{"compound": "monoclinic manganese palladium telluride MnPdTe4", "space_group": "C2/m", "system": "(010) slab, 8.0 Å thick layer", "method": "GGA-PBEsol", "net magnetic moment μ [Bohr magnetons per atom]": 0.53}